Calculated properties

compound & symmetry & case & method & remark & result \\
\hline
rutile VO$_{2}$ & P4$_{2}$/mnm & - & PBEsol & - & N(E) within ~0.2 eV of E$_{F}$ 0.506 states/eV per atom; spin polarization near the Fermi level 83.03 % \\
indium manganese tin telluride (In$_{2}$MnSnTe$_{4}$) & I-42m & under biaxial strain of -1.6% in the (001) plane & PBEsol & - & cell volume per atom 28.6 Å³ per atom \\
Sn$_{2}$HfGeP$_{4}$ & Cm & - & MACE-MPA-0 (machine-learned potential) & without LO-TO splitting & top zone-centre optical mode 394 cm^-1 \\
Li$_{2}$PbPBi & P4mm & - & PET-OMAD-S (machine-learned potential) & - & cell volume per atom 23.8 Å³ per atom \\